CaS2O6 [R3], isolated sheet, number of layers: 1 by r2SCAN+D3(BJ) → formation energy -1.87 eV atom⁻¹
SnGe5Si8 [Cm] by HISS → calculated maximum bandgap in the neighbourhood of the Fermi energy 1.039 eV, calculated energy separation between the highest filled and lowest empty states 1.039 eV
NiC4N2H8O4 [C2/m], sheet, 2 layers by optPBE-vdW → E_vac − E_VBM 4.96 eV
Au3Sb2 [Pbam], (010)-oriented surface, 4.2 Å thick by MVS → calculated bandgap energy 0.00 eV
NiCo5Rh [Cm] by GGA-PBEsol → V/N 11.0 A^3/atom
Pd6NbSc [P4/mmm], point defect Au_Pd (next to 4 Nb and 8 Pd), 1 out of 24 by GGA-PBEsol → substitution energy 0.82 eV
PtSn3S8 [R-3m], isolated sheet, 2-layer by LAK → conduction band minimum below the vacuum level 5.06 eV
CuPt2Co2 [Imm2], (110)-oriented surface, 6.4 Å thick by HSE (remark: doubtful: the run may have ended in a false, metastable or unconverged electronic or spin state) → electron work function 4.98 eV